Calculated properties

Within r2SCAN+rVV10 and r2SCAN, hexagonal ordered Ba<sub>0.5</sub>Sr<sub>0.5</sub>As (P-62m) is found to have an average LO phonon energy of 21 meV.
Hole transport in monoclinic SiP<sub>2</sub>O<sub>7</sub> (P2<sub>1</sub>/c) was studied in HSE06 with spin–orbit coupling (remark: The holes are so heavy that they may hop rather than move in bands, which the calculation assumes), where its Seebeck coefficient at 900 K and a carrier concentration of 1e+18 cm⁻³ equals 790 μV/K, its Seebeck coefficient at 900 K and a carrier concentration of 1e+19 cm⁻³ equals 591 μV/K, its Seebeck coefficient at 900 K and a carrier concentration of 1e+20 cm⁻³ equals 392 μV/K and its Seebeck coefficient at 900 K and a carrier concentration of 1e+21 cm⁻³ equals 190 μV/K.